Computed values

Compound, Symmetry, System, Method, Remark, Result
gaseous SiF3(OCH2CF3)⁻, -, "doublet, anion of: trifluoro(2,2,2-trifluoroethoxy)silane", ωB97X-D3(BJ), the ion is at best metastable, shortest central atom–ligand distance d(Si–F) 1.645 angstrom; longest Si(center)–F(ligand) distance 1.707 angstrom; Si–O separation 1.705 angstrom; smallest F–Si–F bond angle 93 deg; largest F–Si–F bond angle 166 deg; smallest F–Si–O bond angle 93 deg
Al3Sc, Pm-3m, "free-standing 1.18 nm thick (111) film, 5 atomic layers", PBEsol on rescaled r2SCAN geometries, not checked against measurements, E − E_bulk per atom at 0 K 0.252 eV per atom; excess energy normalized by the nominal surface area at 0 K 1.41 J/m2
a 5-atom Nb cluster on W(110), -, unreacted with the surface, RPBE, the same calculation in r2SCAN+rVV10 missed its lab check, energy of the heaped or upright form less the flat-lying form 1.22 eV
gas-phase dissociative electron attachment e⁻ + SiMe3I → SiMe3 + I⁻, -, -, PBE0-D3(BJ)//ωB97X-D3(BJ), not checked against measurements, thermodynamic threshold energy at 0 K 0.52 eV
Ta3N5, Cmcm, interstitial B, HSE06 hybrid DFT, a lower state may be missing; this method missed its lab check, "maximum stable charge state, q_max 3 e; lower end of the stable charge-state range 0.00 e"
BaTiO3 perovskite, -, "(111) film at 0% biaxial strain, space group Cm", DFT (PBEsol), not checked against measurements; functionals give different space groups, "strain energy referenced to the fully relaxed, stress-free cell 0.1 meV per formula unit; mean biaxial stress (negative if compressive) -0.1 GPa"
O vacancy near the amorphous SiO2/amorphous InGaZnO4 interface (model 2), -, "0.5 Å into the amorphous SiO2 from interface 2, total charge +2, reaction: H in the O vacancy + H on a nearby anion → the vacancy + H2", HISS + transition-state theory with a kT/h prefactor, one path at one site in one model; not checked against measurements, zero-point-corrected log10 of the reverse reaction rate in s⁻¹ at 125 °C 5.1; zero-point-corrected log10 of the reverse reaction rate in s⁻¹ at 400 °C 8.5
2H-tungsten(IV) sulfide, -, substitutional arsenic impurity at the tungsten site (AsW), DD-RSH-CAM, a further charge may be stable; this method missed its lab check, "maximum stable charge state, q_max 0.00 e"
a-Ga2O3, -, "Ga atom (bonded to 4 O and 1 H; to 6 O without the defect; 1.90 Å from the defect) at an O vacancy holding one H (charge -1; as H on metal; the missing O was bonded to 4 Ga; nearest metals Ga at 1.2 Å, Ga at 1.5 Å, Ga at 3.2 Å, Ga at 3.4 Å and Ga at 3.4 Å)", r2SCAN meta-GGA, "not checked against measurements; a learned potential made the glass; metals trap two of the electrons, and in HSE06 such forms are almost never as stable as charge +1; without the cell's charged background, about 0.2 eV higher per unit of positive charge; with the core hole its sign may differ", initial-state ΔBE(Ga 1s) vs. the Ga mean in the defect-free film 0.31 eV; initial-state Ga 1s core-level binding energy shift relative to the same atom in the defect-free structure 0.28 eV
InGaZnO4, P2/m, "Zn on In's site, Ga and Zn ordered in rows, charge 0, spin 1/2, on the In site with 6 O at a mean 2.19 Å, about C2h symmetry, nucleus: Zn with 4 O at 1.97 to 2.00 Å, 2.0 Å from the atom with the most spin, mean of 4 alike", r2SCAN on HSE06 geometries, -, zinc-67 nuclear quadrupole coupling constant (NQCC) 6.68 MHz; N↑ − N↓ in the atom's Voronoi cell 0.014 electrons
the gas-phase dissociative electron attachment e⁻ + FCO → CO + F⁻, -, -, PBE0-D3(BJ)//ωB97X-D3(BJ), not checked against measurements, thermodynamic threshold energy at 0 K -1.42 eV
trigonal Ti3O, "P-31c, #163", r2SCAN structure, PBEsol + Boltzmann transport with a constant mean free path, the same calculation in r2SCAN missed its lab check; the mean Hall coefficient's sign depends on the scattering that is assumed; so anisotropic that a polycrystal's value can lie far from the mean, "low-field ordinary Hall constant at 295 K for a field applied along the a direction (positive if hole-like) -3.09 ×10⁻¹⁰ m³/C; ordinary Hall coefficient R_0 in the low-field limit (T = 295 K, H ∥ c, negative for electrons) 10.3 ×10⁻¹⁰ m³/C; ordinary R_H at 295 K (low-field limit, directional average, negative if electron-like) 1.37 ×10⁻¹⁰ m³/C"